First-principles data

At the DFT-r2SCAN level, TlAs2O6 (P-31m) shows a shear modulus of 43.6 GPa, a Young's modulus of 114 GPa, a Poisson ratio of 0.31, a density of 6.53 g/cm³, a hydrostatic bulk modulus of 85.5 GPa and a universal anisotropy index of 3.1.
According to r2SCAN+rVV10, CrTeS4 (P2/m) has a mean Bader charge (Cr) of 1.41 e, a mean Bader charge (Te) of 1.35 e and a mean Bader charge (S) of -0.69 e.
At the r2SCAN+rVV10 level, C7H17NO7S (P-1) shows a mean electron effective mass of 1.00 m_e.
At the r2SCAN+U level, pyroxene CaMnGe2O6 shows a mean Bader basin volume (Ca) of 11.9 Å³, a mean Bader basin volume (Mn) of 9.7 Å³, a mean Bader basin volume (Ge) of 7.9 Å³ and a mean Bader basin volume (O) of 14.5 Å³.
According to DFT-r2SCAN, Mg2Pd3As2 (C2/m) has an absorption of a small sphere in water (400 to 700 nm) of 19 μm²/μm³ and an absorption of a small sphere in water (700 to 1350 nm) of 6.7 μm²/μm³.
At the DFT-r2SCAN level, Sr2Au6Ga (Fm-3m) shows an interband ε2 (3 eV) of 4.2 and an interband ε2 (5 eV) of 4.2.
At the DFT-r2SCAN level, Sc2NiSn2 (C2/m) shows a mean Bader charge (Sc) of 1.50 e, a mean Bader charge (Ni) of -0.97 e and a mean Bader charge (Sn) of -1.01 e.
At the DFT-r2SCAN level, Y5TaN6 (C2/m) shows a formation energy of -1.83 eV/atom.